DFT results

At the DFT-HSE06 level, Rb₄O(CN₂) (C2/m, no. 12) shows a computed band-gap energy of 2.9 eV.
At the DFT-HSE06 level, GaSbO4 (P2/c) shows a computed band-gap energy of 3.4 eV.
According to DD-r2SCANH with spin-orbit coupling, MgCd₂TeO₆ (P2₁/c, no. 14) has a computed band-gap energy of 4.6 eV.
At the DFT-HSE06 level, MgGaCl₃ (R3̄, no. 148) shows a computed band-gap energy of 4.4 eV.
According to r2SCAN+D3, LuHSe₂ (Cmc2₁, no. 36) has a computed band-gap energy of 1.9 eV.
According to DFT-HSE06, CrTeI (I41md) has a computed band-gap energy of 0.9 eV.
At the DFT-HSE06 level, Au(NH3)Br (P21/m) shows a computed band-gap energy of 3.2 eV.
At the G0W0 with spin-orbit coupling level, Mg₂SiTe₄ (I4̄, no. 82) shows a computed band-gap energy of 2.5 eV.
At the DFT-HSE06 level, Cu3NbTeSe3 (R3m) shows a computed band-gap energy of 1.9 eV.
At the r2SCAN+rVV10 level, Ba₃Bi₄I₂ (I4/mmm, no. 139) shows a computed band-gap energy of 0.0 eV.
At the DFT-r2SCAN level, Pb4AlSb3O13 (R3m) shows a computed band-gap energy of 1.6 eV.
At the DFT-r2SCAN level, P₄S (Amm2, no. 38) shows a computed band-gap energy of 1.8 eV.